the reaction Ni(CH2CHCH2)* + H* → Ni* + CH3CHCH2* on Al-terminated NiAl(100) / rev-vdW-DF2 / Ni-C distance in the transition state (breaking bond): 2.40 Å / C-H distance in the transition state (forming bond): 1.68 Å / magnitude of the transition state's imaginary frequency (rigid slab): 882 cm-1 / net Bader charge on the adsorbate in the transition state: -3.03 e / zero-point correction to the forward barrier: -0.04 eV
a-InGaZnO<sub>4</sub> obtained at a quenching rate of 3 K ps⁻¹, O atom (bonded to 2 In, 1 Ga and 1 Zn; 2.78 Å from the defect) at an O vacancy holding two H (charge 0; as two H on metals; the missing O was bonded to 2 In and 2 Zn; nearest metals In at 2.0 Å, Zn at 2.0 Å, Zn at 2.2 Å, In at 2.7 Å and Ga at 3.3 Å) / r²SCAN (remark: not checked against measurements; a learned potential made the glass; with the core hole its sign may differ) / initial-state O 1s binding-energy shift (relative to its element's mean in the defect-free film): 0.28 eV / initial-state O 1s binding-energy shift (relative to the same atom without the defect): 0.13 eV
tetragonal tungsten silicide (W<sub>5</sub>Si<sub>3</sub>) [I4/mcm], W<sub>5</sub>Si<sub>3</sub>-type, uniaxial tension along [001], other stress components relaxed / r²SCAN (remark: past the first instability in r2SCAN) / volume change (at 7.5% tensile strain): 3.8 % / volume change (at 10% tensile strain): 5.2 % / volume change (at 12.5% tensile strain): 6.5 % / volume change (at 15% tensile strain): 7.7 % / volume change (at 17.5% tensile strain): 9.2 % / volume change (at 20% tensile strain): 10.6 %
tetragonal HfSiO<sub>4</sub> [I4<sub>1</sub>/amd], substitutional N on the O site neighboring substitutional P on the Si site, charge 0, Cs symmetry, local vibrational mode: the highest of 2, mainly a stretch of P-N / r²SCAN / share of the mode's kinetic energy (on the defect's N): 0.67 / share of the mode's kinetic energy (on the defect's P): 0.22 / angle of the motion from the c axis (for the defect's N): 55 degrees
CO<sub>2</sub>* dissociation to CO* + O* on O/Rh(211) with an initial coverage of 7.5 O atoms/nm², supercell area of 1.07 nm² / harmonic transition-state theory on rev-vdW-DF2 (remark: this method missed its lab check on clean surfaces' barriers; the barrier may be too high, as the path starts above the reactants' lowest state; the layer rearranges into a higher form than its reference, and a lower one may exist) / log10 of the forward rate constant in s⁻¹ (200 °C): -0.7 / log10 of the forward rate constant in s⁻¹ (300 °C): 1.3 / log10 of the forward rate constant in s⁻¹ (400 °C): 2.7 / log10 of the backward rate constant in s⁻¹ (300 °C, per site at unit coverages): 7.1 / log10 of the reaction probability per collision from the gas (300 °C, if the layer doesn't block it): -10.5
AlN(10-10), with one OH on each top Al and one H on each top N, reaction O-H* + Ti(NMe2)4 → O-Ti(NMe2)3* + HNMe2 (first ligand exchange), 0.93 nm² cell / transition-state theory on ωB97M-V//r2SCAN+rVV10 (remark: r2SCAN+rVV10 missed its lab check on barriers; a lower path may exist) / log10 of the rate constant of crossing the barrier in s⁻¹ (from the adsorbed state, 100 °C): 9.5 / log10 of the rate constant of crossing the barrier in s⁻¹ (from the adsorbed state, 200 °C): 10.0 / log10 of the rate constant of crossing the barrier in s⁻¹ (from the adsorbed state, 300 °C): 10.4 / log10 of the rate constant of crossing the barrier in s⁻¹ (from the adsorbed state, 400 °C): 10.6
interphase-boundary diffusion of Be along coincidence-matched Rh(111)/Al-terminated α-Al<sub>2</sub>O<sub>3</sub>(0001), commensurate 3:1 interface supercell, rotated 30°, Al<sub>2</sub>O<sub>3</sub> strained -2.2%/-2.2% / GGA-PBEsol (remark: the same calculation in r2SCAN missed its lab check; an idealized interface; the cell's two interfaces act on each other across the thin layer) / activation energy including any defect formation (along [-101]): 1.53 eV / activation energy including any defect formation (along [1-21]): 1.53 eV / activation energy in the easiest direction minus the bulk's: -1.83 eV / activation energy in the easiest direction minus the bulk's, plus the segregation energy: -3.50 eV
4H-SiC, substitutional Mg on the Si site neighboring antisite Si on the C sublattice, lowest-energy configuration for each charge state / DD-r2SCAN (remark: not checked against measurements) / lowest principal value of the elastic dipole (positive if it expands the crystal) (charge 0): 4.6 eV / middle principal value of the elastic dipole (positive if it expands the crystal) (charge 0): 37.2 eV / highest principal value of the elastic dipole (positive if it expands the crystal) (charge 0): 37.2 eV
cubic zirconium carbide (ZrC) [Fm-3m], under uniaxial tension along [111], all other stress components relaxed / r²SCAN / lowest phonon frequency (over a small supercell's wavevectors without the translations, negative if imaginary, at 12.5% tensile strain): 2.45 THz / lowest phonon frequency (over a small supercell's wavevectors without the translations, negative if imaginary, at 15% tensile strain): 1.31 THz
Si–O bond-breaking reaction of the SiO<sub>2</sub> model cluster Si(OSiH<sub>3</sub>)(OH)<sub>2</sub>-OH with HO<sub>2</sub>⁻ (O–O bond retained) in water, 3 additional explicit water molecules, 1 M etchant, associative mechanism / ωB97M-V/SMD//B3LYP-D4 (remark: this method missed its lab check; the change with temperature is unreliable) / Gibbs energy barrier at 80 °C (largest rise from the reactants or any minimum reached first): 72.8 kJ/mol / log10 of the Eyring rate per bond in s⁻¹ (80 °C, 1 mol/L of etchant): 2.1
the reaction MoI4(g) + 10/3 SiH3CH3(g) → MoSi2(s) + 4/3 SiI3CH3(g) + 4 H2(g) + 2 CH4(g) / RPBE//rev-vdW-DF2 (remark: this method missed its lab check, putting depositions too far uphill) / electronic reaction energy: -3.46 eV / reaction free energy with each gas at 1 bar (200 °C): -4.63 eV / reaction free energy with each gas at 1 bar (300 °C): -4.86 eV / reaction free energy with each gas at 1 bar (400 °C): -5.11 eV
pristine m-WO<sub>3</sub>(001) after substitution of S for 3.7 O/nm², reaction O(surface) + 1/2 S2(g) → S(surface) + 1/2 O2(g), 1.08 nm² supercell / RPBE//r2SCAN+rVV10 (remark: not checked against measurements) / mean reaction energy (from zero up to this coverage): 1.80 eV
amorphous In-Ga oxide (In:Ga = 2:1), In atom (bonded to 6 O at 2.09 to 2.48 Å), defect-free, quenched sample 8 / LAK on r2SCAN geometries (remark: such values missed their lab check, which had only other elements; a learned potential made the glass) / quadrupole coupling C_Q of ¹¹⁵In: 255 MHz
B1 MgO, substitutional Rh on the Mg site, overall spin moment 1 μB when the defect charge is +2, 0 μB when it is +1 / HISS + one-dimensional multiphonon theory with HSE06 coupling (remark: the carrier changes its orbital on the way; from an extrapolated curve; other routes probably dominate; such values missed their lab check badly, and real capture can be far faster) / direct multiphonon capture cross-section at 300 K (hole capture at charge +1): 4.9e-22 cm²
NH<sub>3</sub>-assisted hydrolysis of the Ge-H bond in GeH<sub>2</sub>(GeH<sub>3</sub>)-H, a Ge cluster model, in water, 3 additional explicit water molecules, 1 M etchant, direct pathway without adduct formation / r2SCAN-D4/SMD//B3LYP-D4 (remark: this method missed its lab check) / Gibbs energy of the reactant complex relative to the separated reactants (25 °C): 28.7 kJ/mol / Gibbs energy of the transition state relative to the separated reactants (Ge-O forms, Ge-H breaks and H transfer, 25 °C): 131.1 kJ/mol / Gibbs energy of the product complex relative to the separated reactants (25 °C): 26.7 kJ/mol
hydroxyl-terminated α-Al<sub>2</sub>O<sub>3</sub>(0001) (15.3 μ-OH/nm²), band of the O-H stretch of weakly hydrogen-bonded OH bonded to two Al (the higher in wavenumber of 2 such; one mode per cell) at the reacting site before the step O-SiMe3* + ZnEt2 → O-ZnEt* + SiMe3Et (earlier: SiMe3(NMe2) binds at O-H and loses NMe2 as HNMe2), 1.4 nm² surface cell / r2SCAN+rVV10 (remark: not checked against measurements) / infrared intensity (per cell, field normal to the surface): 57 km/mol
gallium zinc oxide (amorphous, 1 Ga per 1 Zn), Ga atom (bonded to 5 O; 3.89 Å from the defect) at an O vacancy holding two H (charge 0; as two H on metals; the missing O was bonded to 2 Ga and 1 Zn; nearest metals Ga at 1.8 Å, Ga at 1.9 Å, Zn at 2.4 Å, Zn at 2.6 Å and Ga at 3.4 Å) / HSE06 on r2SCAN geometries (remark: such values missed their lab check; a learned potential made the glass; includes a lasting rearrangement of the glass) / quadrupole coupling C_Q of ⁷¹Ga: -25.9 MHz
ordinary Si-Si bond with 2 additional fluorine atoms close to the interface between SiO<sub>2</sub> and Si<sub>0.5</sub>Ge<sub>0.5</sub>(001) coherently strained to Si, depth in Si<sub>0.5</sub>Ge<sub>0.5</sub> = 1.6 Å, relative to interface 1 / HISS (remark: one site in one model; one charge is only metastable; its depth differs with its charge; the same calculation in HSE06 missed its lab check) / transition level above valence band of Si0.5Ge0.5 (+2/0): -0.68 eV / transition level above valence band of Si0.5Ge0.5 (+1/0): -0.86 eV
trigonal SiO<sub>2</sub>(11-20) surface [P3<sub>1</sub>21], α-quartz structure, 17.2 Å slab, relaxed in the 1×1 cell, a corrugated cut whose sides interlock by 1.41 Å, with O outermost on both sides, on one of the slab's two faces, for the outermost O atom / r²SCAN (remark: may depend on the slab's thickness; the slab may have begun to change phase, so it may depend on the thickness; the clean faces are a reconstruction, which may need heat to form) / shortest O-Si distance (the lower of its 2 distinct values): 1.67 Å / shortest O-Si distance (the higher of its 2 distinct values): 1.671 Å
adsorbed CO<sub>2</sub> on Al/Ru-terminated RuAl(110) / rev-vdW-DF2 / shortest bond from adsorbate O to surface Al: 1.91 Å / shortest bond from adsorbate O to surface Ru: 2.27 Å / shortest bond from adsorbate C to surface Ru: 2.02 Å / shortest bond from adsorbate C to surface Al: 2.53 Å / longest O-C bond length within the adsorbate: 1.37 Å
amorphous-phase In<sub>2</sub>O<sub>3</sub>, O atom (bonded to 4 In; 3.37 Å from the defect) at an O vacancy holding one H (charge +1; as H on metal; the missing O was bonded to 4 In; nearest metals In at 2.0 Å, In at 2.4 Å, In at 2.5 Å, In at 2.6 Å and In at 3.4 Å) / HSE06 on r2SCAN geometries (remark: such values missed their lab check; a learned potential made the glass; the sign means little, as η is near 1) / quadrupole coupling C_Q of ¹⁷O: 1.28 MHz
rearranged clean β-Ga<sub>2</sub>O<sub>3</sub>(010) + 10.2 adsorbed HCl per nm², reaction HCl(g) → HCl(surface, split or whole), 1.37 nm² supercell / HSE06//r2SCAN+rVV10 (remark: not checked against measurements; a rebuilt layer, which a real surface needn't reach) / mean reaction energy (from zero up to this coverage): -1.35 eV / mean reaction energy (from 7.3 per nm² up to this coverage): -0.60 eV
clean TiN(100) after replacing N with 2 O at 11.2 nm⁻², recoil ejection of O from the surface, single trajectory, O bonded to 2 Ti atoms of the slab and 0.08 Å lower than the highest atom, given 11.31 eV of kinetic energy along the outward normal, 0.71 nm² supercell, T = 0 K / r2SCAN molecular dynamics / force pulling the O back (at 56.5 fs): 0.65 eV/Å / force pulling the O back (at 72.25 fs): 0.33 eV/Å
gas-phase reaction e + TiCl<sub>4</sub>(OH<sub>2</sub>) → H<sub>2</sub>O⁺ + TiCl<sub>4</sub> + 2e / CCSD(T)//ωB97X-D3(BJ) (remark: not checked against measurements; some of this molecule's thresholds have a large triples correction) / thermochemical threshold energy at 0 K: 12.85 eV